Within r2SCAN, ordered Zr0.5Ti0.5Mo7 [Cmmm, no. 65] is found to have an interband ε2 (3 eV) of 23 and an interband ε2 (5 eV) of 17.
Within r2SCAN+U, YbCu3Mn4O12 [Im-3, no. 204] is found to have an interband ε2 (0.5 eV) of 4.3, an interband ε2 (0.75 eV) of 1.9, an interband ε2 (1 eV) of 2.0, an interband ε2 (1.25 eV) of 1.9, an interband ε2 (1.5 eV) of 2.2 and an interband ε2 (2 eV) of 4.9.
Pt6Ag5 [C2/m, no. 12] was studied in r2SCAN, where its interband ε2 (0.5 eV) equals 130, its interband ε2 (0.75 eV) equals 77, its interband ε2 (1 eV) equals 53, its interband ε2 (1.25 eV) equals 39, its interband ε2 (1.5 eV) equals 29 and its interband ε2 (2 eV) equals 19.
Ta5Cr4Mn [P4/mmm, no. 123] was studied in r2SCAN, where its interband ε2 (0.5 eV) equals 42, its interband ε2 (0.75 eV) equals 43, its interband ε2 (1 eV) equals 38, its interband ε2 (1.25 eV) equals 23, its interband ε2 (1.5 eV) equals 20 and its interband ε2 (2 eV) equals 23.
Within r2SCAN, Y2AuC [P63/mmc] is found to have an interband ε2 (3 eV) of 13 and an interband ε2 (5 eV) of 3.7.
Ba4Rh3NbO12 [R-3m, no. 166] was studied in r2SCAN, where its interband ε2 (0.5 eV) equals 2.9, its interband ε2 (0.75 eV) equals 10, its interband ε2 (1 eV) equals 8.8, its interband ε2 (1.25 eV) equals 2.4, its interband ε2 (1.5 eV) equals 0.99 and its interband ε2 (2 eV) equals 0.38.
LaRuPd2Ga4 [R-3m, no. 166] was studied in r2SCAN, where its interband ε2 (0.5 eV) equals 13, its interband ε2 (0.75 eV) equals 17, its interband ε2 (1 eV) equals 36, its interband ε2 (1.25 eV) equals 20, its interband ε2 (1.5 eV) equals 17 and its interband ε2 (2 eV) equals 17.
Within r2SCAN, La3RuIn3Ge2 [P-62m, no. 189] is found to have an interband ε2 (0.5 eV) of 16, an interband ε2 (0.75 eV) of 14, an interband ε2 (1 eV) of 16, an interband ε2 (1.25 eV) of 23, an interband ε2 (1.5 eV) of 20 and an interband ε2 (2 eV) of 22.
Within r2SCAN, HfZrRh [I4mm, no. 107] is found to have an interband ε2 (0.5 eV) of 79, an interband ε2 (0.75 eV) of 49, an interband ε2 (1 eV) of 29, an interband ε2 (1.25 eV) of 22, an interband ε2 (1.5 eV) of 24 and an interband ε2 (2 eV) of 28.
Li4Pd2TlGe [P-4m2, no. 115] was studied in r2SCAN, where its interband ε2 (0.5 eV) equals 92, its interband ε2 (0.75 eV) equals 49, its interband ε2 (1 eV) equals 22, its interband ε2 (1.25 eV) equals 13, its interband ε2 (1.5 eV) equals 7.3 and its interband ε2 (2 eV) equals 3.2.
CaPd4Zn8 [I4/mmm] was studied in r2SCAN, where its interband ε2 (0.5 eV) equals 78, its interband ε2 (0.75 eV) equals 35, its interband ε2 (1 eV) equals 27, its interband ε2 (1.25 eV) equals 20, its interband ε2 (1.5 eV) equals 12 and its interband ε2 (2 eV) equals 7.9.
Rb2CrCl4 [I4/mmm, no. 139] was studied in r2SCAN+U+rVV10, where its interband ε2 (0.5 eV) equals 1.0, its interband ε2 (0.75 eV) equals 2.0, its interband ε2 (1 eV) equals 1.9, its interband ε2 (1.25 eV) equals 0.93, its interband ε2 (1.5 eV) equals 0.43 and its interband ε2 (2 eV) equals 0.01.
Hf3CuO [Cmcm, no. 63] was studied in r2SCAN, where its interband ε2 (0.5 eV) equals 34, its interband ε2 (0.75 eV) equals 22, its interband ε2 (1 eV) equals 19, its interband ε2 (1.25 eV) equals 21, its interband ε2 (1.5 eV) equals 23 and its interband ε2 (2 eV) equals 19.
Within r2SCAN, Ta4Ir5Al [Pmmm, no. 47] is found to have an interband ε2 (0.5 eV) of 57, an interband ε2 (0.75 eV) of 44, an interband ε2 (1 eV) of 26, an interband ε2 (1.25 eV) of 13, an interband ε2 (1.5 eV) of 12 and an interband ε2 (2 eV) of 19.
Ba4TiNb3O12 [Im-3m] was studied in r2SCAN+U, where its interband ε2 (0.5 eV) equals 1.1, its interband ε2 (0.75 eV) equals 0.92, its interband ε2 (1 eV) equals 0.62, its interband ε2 (1.25 eV) equals 0.27, its interband ε2 (1.5 eV) equals 0.16 and its interband ε2 (2 eV) equals 0.04.
CaAlSn [P63/mmc, no. 194] was studied in r2SCAN, where its interband ε2 (3 eV) equals 24 and its interband ε2 (5 eV) equals 5.5.
Within r2SCAN, LaPdAgZn [R3m] is found to have an interband ε2 (3 eV) of 9.6 and an interband ε2 (5 eV) of 5.5.
Sc2Al2Ge2C [I4/mmm, no. 139] was studied in r2SCAN, where its interband ε2 (0.5 eV) equals 18, its interband ε2 (0.75 eV) equals 22, its interband ε2 (1 eV) equals 23, its interband ε2 (1.25 eV) equals 22, its interband ε2 (1.5 eV) equals 23 and its interband ε2 (2 eV) equals 25.
RhPtZnIn [Pmmm, no. 47] was studied in r2SCAN, where its interband ε2 (3 eV) equals 11 and its interband ε2 (5 eV) equals 7.0.
RhSe4 [P21/c, no. 14] was studied in r2SCAN+rVV10, where its interband ε2 (0.5 eV) equals 20, its interband ε2 (0.75 eV) equals 16, its interband ε2 (1 eV) equals 7.0, its interband ε2 (1.25 eV) equals 5.1, its interband ε2 (1.5 eV) equals 8.2 and its interband ε2 (2 eV) equals 13.
Within r2SCAN+rVV10, Sn3AsSCl [P21/m] is found to have an interband ε2 (0.5 eV) of 6.0, an interband ε2 (0.75 eV) of 11, an interband ε2 (1 eV) of 13, an interband ε2 (1.25 eV) of 11, an interband ε2 (1.5 eV) of 13 and an interband ε2 (2 eV) of 19.
Within r2SCAN, YPd2GeSi [I4mm, no. 107] is found to have an interband ε2 (3 eV) of 8.5 and an interband ε2 (5 eV) of 7.6.
HfPdAg [Cmcm, no. 63] was studied in r2SCAN, where its interband ε2 (0.5 eV) equals 5.1, its interband ε2 (0.75 eV) equals 6.5, its interband ε2 (1 eV) equals 12, its interband ε2 (1.25 eV) equals 17, its interband ε2 (1.5 eV) equals 11 and its interband ε2 (2 eV) equals 14.
TbCoGa5 [P4/mmm, no. 123] was studied in r2SCAN, where its interband ε2 (3 eV) equals 23 and its interband ε2 (5 eV) equals 8.0.
Within r2SCAN, Mg2PdBi [Pmma, no. 51] is found to have an interband ε2 (0.5 eV) of 108, an interband ε2 (0.75 eV) of 48, an interband ε2 (1 eV) of 34, an interband ε2 (1.25 eV) of 23, an interband ε2 (1.5 eV) of 15 and an interband ε2 (2 eV) of 10.
Within r2SCAN, BaMg4Sn3 [P4/mmm, no. 123] is found to have an interband ε2 (0.5 eV) of 3.7, an interband ε2 (0.75 eV) of 2.0, an interband ε2 (1 eV) of 3.8, an interband ε2 (1.25 eV) of 9.5, an interband ε2 (1.5 eV) of 13 and an interband ε2 (2 eV) of 21.
Within r2SCAN, LaCu2Si [R-3m, no. 166] is found to have an interband ε2 (3 eV) of 8.0 and an interband ε2 (5 eV) of 7.2.
Within r2SCAN, NbV5Rh2 [P-4m2, no. 115] is found to have an interband ε2 (3 eV) of 17 and an interband ε2 (5 eV) of 11.
Within r2SCAN, Mg2Pd3Ag [P-3m1] is found to have an interband ε2 (0.5 eV) of 74, an interband ε2 (0.75 eV) of 48, an interband ε2 (1 eV) of 29, an interband ε2 (1.25 eV) of 18, an interband ε2 (1.5 eV) of 14 and an interband ε2 (2 eV) of 12.
Within r2SCAN, TiNiRhPd [Pmmm] is found to have an interband ε2 (3 eV) of 24 and an interband ε2 (5 eV) of 6.4.
Within r2SCAN, La2CuAg3 [Fmmm] is found to have an interband ε2 (3 eV) of 6.4 and an interband ε2 (5 eV) of 4.2.
Within r2SCAN+rVV10, SrLaPd [Cmcm, no. 63] is found to have an interband ε2 (3 eV) of 5.8 and an interband ε2 (5 eV) of 4.1.